Calculated properties

| Formula | Symmetry | Case | Method | Remark | Result |
|---|---|---|---|---|---|
| tetragonal Pd5SnSi | P4/mmm, tetragonal | r2SCAN structure | r2SCAN + Boltzmann transport with a constant mean free path | this method missed its lab check; the bands' parts of the mean Hall coefficient nearly cancel, so unequal scattering could change even its sign | ordinary RH at 295 K (H ∥ a, low-field limit, negative if electron-like) 3.92 ×10⁻¹⁰ m³/C; weak-field ordinary Hall constant at 295 K for a c-axis field (positive if hole-like) 4.07 ×10⁻¹⁰ m³/C; direction-averaged initial slope dρ_H/dB of the ordinary Hall resistivity at 295 K (negative if electron-like) 3.97 ×10⁻¹⁰ m³/C |
| orthorhombic HfPdSi | Pnma, orthorhombic | r2SCAN structure, axes b < a < c | HSE06 + Boltzmann transport with a constant mean free path | the same calculation in r2SCAN missed its lab check; its Fermi surface is small, so slight doping could change this greatly; the mean Hall coefficient's sign depends on the scattering that is assumed | ordinary RH at 295 K (H ∥ a, low-field limit, negative if electron-like) -12.4 ×10⁻¹⁰ m³/C; ordinary RH (B ∥ b, B → 0, 295 K) 101 ×10⁻¹⁰ m³/C; weak-field ordinary Hall constant at 295 K for a c-axis field (positive if hole-like) 62.2 ×10⁻¹⁰ m³/C; direction-averaged initial slope dρ_H/dB of the ordinary Hall resistivity at 295 K (negative if electron-like) 50.1 ×10⁻¹⁰ m³/C |